compound  symmetry  system  functional  remark  result
HgBeS2  Pna21  La on Hg's site  r2SCAN with HSE06 band edges  further charges may be stable  trap level E_t − E_v (+/-) 2.31 eV; trap depth E_c − E_t (+/-) 0.26 eV
boron nitride  P6_3/mmc  Vac(N)  HSE  The perfect crystal gains by a distortion that a defect or a carrier set off in another calculation, so it is probably unstable at 0 K, and these numbers are for the undistorted form; From another starting structure this defect rearranged the whole cell, so a lower form exists, its energies are upper limits, and its levels may be wrong  trap level E_t − E_v (+/0) 2.93 eV; donor ionization energy (+/0) 1.84 eV; acceptor ionization energy (0/-) 4.01 eV; trap depth E_c − E_t (0/-) 0.76 eV
Ca5P8  C2/m  O(P), site 4i at 0.28 0 0.74  r2SCAN with HSE06 band edges  -  trap level E_t − E_v (+/-) 1.32 eV; trap depth E_c − E_t (+/-) 0.56 eV
AgCuAl2S4  I-42m  interstitial H  HSE  -  trap level E_t − E_v (+/-) 1.23 eV; trap depth E_c − E_t (+/-) 1.35 eV